the aqueous cleavage of the Si-N bond of Si(NH2)2(OH)-N(SiH3)2 (a cluster model of silicon nitride) by water (helped by H3PO4), 3 further explicit waters, etchant at 1 mol/L, associative path | LC-ωPBE-D3(BJ)/SMD//B3LYP-D4 (remark: this method missed its lab check) | free energy of the seventh intermediate, an adduct, with respect to the isolated reactants at 25 °C -14.7 kJ mol⁻¹ | Gibbs energy of the eighth transition state relative to the separated reactants (H transfer, 25 °C) -2.4 kJ/mol | Gibbs energy of the eighth intermediate relative to the separated reactants (adduct, 25 °C) -42.3 kJ/mol | Gibbs energy of the ninth transition state relative to the separated reactants (Si-N breaks, 25 °C) -25.0 kJ/mol | relative free energy of the product complex (PC) at 25 °C, with the sum of the isolated reactants set to zero -79.1 kJ mol⁻¹